compound  symmetry  system  method  result
TiO₂ (titanium dioxide)  Pnma, no. 62  -  DD-r2SCANH  lowest direct band-to-band transition energy minus band gap in DD-r2SCANH 0.00 eV
P2 Se6 Sn1 Sr1  P2₁, no. 4  -  r2SCAN+rVV10  cell volume per atom 26.2 Å³/atom
RbIO₃ (rubidium iodate)  R3m, no. 160  -  r2SCAN, of the electrons alone, at long wavelengths  linear birefringence 0.142; RI 1.869
KPt2Si2  P4/nmm  wavelength: 633, thickness: 10  DFT-r2SCAN  ⟨σ_abs⟩/V over the 400–700 nm band for a small sphere in H₂O 27.3 μm² per μm³; ⟨σ_abs⟩/V over the 700–1350 nm band for a small sphere in H₂O 4.7 μm² per μm³; imaginary part of the interband dielectric function averaged over 800–2500 nm 39.3
B12 O36 P4 Th4  P1̄, no. 2  -  r2SCAN, of the electrons alone, at long wavelengths  RI 1.610; linear birefringence 0.112
Hf2 In2 Lu1 Nb3  P4/mmm, no. 123  -  DFT (LDA)  E_form -0.18 eV per atom
Ga2 Rh3 Y1  P6/mmm, no. 191  -  r2SCAN+rVV10  theoretical energy band gap 0.00 eV
LiBeH3  C2  -  DFT-r2SCAN  E_form -0.27 eV per atom